First-principles data

compound	space group	case	method	remark	magnetic moment [μB/atom]
tetragonal Cr13CoIr2 intermetallic	P4/mmm	-	vdW-DF2	doubtful	0.36
orthorhombic Ti3Co3RuAl intermetallic	C2221	-	LDA	doubtful: the smearing may have much effect on the result	0.00
monoclinic SO4	C2/c	-	rVV10+SOC	-	0.40
rhombohedral NiPbF6 (nickel lead fluoride)	R-3	-	LDA+U	-	0.25
monoclinic Li2NiBr5 (lithium nickel bromide)	Cm	(010) plane strained biaxially by -1.6%	HSE	-	0.00
eriochalcite (H4CuO2Cl2)	-	under 5 GPa	PBEsol0	-	0.11
VClBr3	Pmn21	at 1 GPa	HSE06+D3(BJ)	-	0.20
tetragonal OsMn2Al3 intermetallic	P4/mmm	-	PBEsol+SOC	-	0.71